Calculated properties

Pt(111), with a quarter layer of O in fcc hollows (2×2), band of the symmetric Pt-O stretch of O bonded to three Pt (4 modes per cell), 1.1 nm² supercell / PBEsol (remark: such values missed their lab check in r2SCAN+rVV10) / harmonic wavenumber (intensity-weighted mean) 493 cm-1
pristine Ru(0001) slab, band of the antisymmetric Ru-O stretch of O bonded to C and three Ru (mixed with the skeletal bend at Ru bonded to O and 9 Ru; 2 modes per cell) at the reacting site before the step OMe* + H* → MeOH (earlier: MeOH dissociates at a bond to H), 1.0 nm² supercell / r²SCAN+rVV10 (remark: such values missed their lab check in r2SCAN+rVV10) / harmonic wavenumber (intensity-weighted mean) 337 cm-1 / harmonic wavenumber with D in place of H 324 cm-1
Si, Te-B pair (TeSi–BSi), charge 0, Cs but nearly C3v symmetry, local vibrational mode: the highest of 2 / PBEsol at r²SCAN's lattice / harmonic wavenumber (64-site cell, one k-point) 658 cm-1
α-cristobalite SiO2(101) slab bearing 4.9 single silanols (≡Si-OH) per square nanometer of surface, band of the C-C stretch of CH bonded to two C and Hf (mixed with the skeletal bend at HfH bonded to five C, N and O; the lower in wavenumber of 2 such; one mode per cell) at the reacting site after the step O-Hf(C5H5)(NMe2)2* → O-HfH(C5H5)(NMe2)* + MeN=CH2 (earlier: HfCp(NMe2)3 binds at O-H and loses NMe2 as HNMe2), 1.6 nm² supercell / rev-vdW-DF2 (remark: such values missed their lab check in r2SCAN+rVV10; the product may have lower forms) / harmonic wavenumber 1124 cm-1